Simulation summary

| compound | symmetry | case | method | remark | result | lab value |
|---|---|---|---|---|---|---|
| rhombohedral KNbO3 | R3m | - | DFT-r2SCAN | - | wavenumber of the lowest-lying optical phonon at the Brillouin zone centre (negative if imaginary) 185.3 1/cm | - |
| Cd$_2$SnGeP$_4$ | #82 | - | SCAN0 | - | computed energy gap 2.33 eV | - |
| BaAl$_2$SiSe$_6$ | #1 | -1.2% biaxial strain in the (010) plane | DFT-PBEsol | - | wavenumber of the lowest-lying optical phonon at the Brillouin zone centre (negative if imaginary) 51.03 1/cm | - |
| MnPd2In | Fm-3m | at 2.5 GPa | DFT-HSE06 | - | net spin moment 1.16 μ_B/atom | - |
| epsilon-MoO$_3$ | - | +4.5% biaxial strain in the (001) plane, other dimensions held | HSE06+BSE | - | binding energy E$_{bind}$ of the lowest momentum-direct exciton 1.816 eV; first bright exciton energy E$_X$ 3.594 eV; 589 nm refractive index with excitonic contributions included 2.321 | unstrained MoO3 (Pnma): refractive index 2.3 |
| In$_2$AlPAs$_2$ | #8 | - | rev-vdW-DF2 | - | computed energy gap 0.45 eV | - |
| Ga4In2As5Sb | P3m1 | - | DFT-r2SCAN | - | atomic volume 25.7 Å³/atom | - |
| Na$_2$La$_2$SeS$_3$ | #8 | - | DFT-HSE06 | - | computed energy gap 3.23 eV | - |
| Zn$_3$Cd$_2$In$_2$S$_8$ | #22 | - | HSEsol | without LO-TO splitting | highest-frequency Γ mode without LO–TO splitting 344 1/cm | - |
| hafnon (HfSiO$_4$) | - | +3% biaxial strain in the (001) plane | HSE06+BSE | - | binding energy E$_{bind}$ of the lowest momentum-direct exciton 1.077 eV; first bright exciton energy E$_X$ 6.143 eV; 589 nm refractive index with excitonic contributions included 1.981 | - |
| Nb$_2$In | #139 | - | SevenNet-0 (machine-learned potential) | - | ΔH$_f$ 0.03 eV/atom | - |
| Mg$_2$NiAl$_3$ | #194 | - | EAM (force field) | - | wavenumber of the lowest-lying optical phonon at the Brillouin zone centre (negative if imaginary) 67.62 1/cm | - |
| Ca$_3$Sc$_2$O$_6$ | #139 | at 6 GPa | GW (G0W0 from r2SCAN) | - | computed minimum direct band gap 4.826 eV | - |
| B$_5$N$_4$As | #82 | - | DFT-r2SCAN | without LO-TO splitting | highest-frequency Γ mode without LO–TO splitting 1034 1/cm | - |
| MnPd$_2$Pb | #225 | -1.2% biaxial strain in the (001) plane | DFT-HSE06 | - | net spin moment 1.16 μ_B/atom | - |
| NaMg$_2$AlTe$_4$ | #121 | - | r2SCAN+D4 | - | atomic volume 33.5 Å³/atom | - |